Calculated properties

According to r2SCAN+D3(BJ), Li2AlGaTe4 (I-4) has a me* of 0.49 m_0.
According to SCAN, K₂CdGeSe₄ (I4̄2m, #121) has a me* of 0.50 m_0.
At the r2SCAN+D3(BJ) level, Mg₂SeI₂ (R3̄m, #166) shows a me* of 0.44 m_0.
According to mTASK, Na4Cd4AsP3 (P-43m) has a me* of 0.10 m_0.
According to rev-vdW-DF2, a nanosheet of HfPt₂S₂Se₄ (C2/m, #12) (1 layer thick) has a me* of 0.65 m_0.
According to rev-vdW-DF2, HfSnS₄ (P2₁/m, #11) has a me* of 0.79 m_0.
According to r2SCAN+rVV10, a sheet of NbSe2IBr (P-1) (2 layers) has a me* of 1.12 m_0.
According to MS0, a nanosheet of WMo₂Se₃Te₃ (Cm, #8) (N = 2 layers) (remark: doubtful) has a me* of 0.48 m_0.